DFT results

Crystal; Case; Theory; Remark; Result
Al(CH3)F2 on Al/Co-terminated CoAl(110); -; rev-vdW-DF2; some starts fell apart, so it may be short-lived; "shortest Al–Co bond length between adsorbate and surface 2.39 angstrom; shortest Al-Al bond length at the adsorbate/surface interface 2.84 angstrom; shortest F–Al bond length between adsorbate and surface 1.92 angstrom; intramolecular Al–C bond length of the adsorbed species 1.95 angstrom; intramolecular C–H bond length of the adsorbed species 1.10 angstrom; intramolecular Al–F bond length of the adsorbed species 1.83 angstrom"
AlEt3 adsorbed on bare Co(0001); associative (non-dissociative) adsorption at 1.19 nm⁻²; r²SCAN+rVV10; "partly dissociated, with a bond stretched by over 18%; at best metastable, as a reacted form is lower in r2SCAN+rVV10"; "shortest bond from adsorbate Al to surface Co 2.45 angstrom; shortest bond from adsorbate C to surface Co 2.12 angstrom; shortest bond from adsorbate H to surface Co 1.86 angstrom; largest change in Al-C bond length on adsorption 0.518 angstrom; largest change in C-H bond length on adsorption 0.039 angstrom"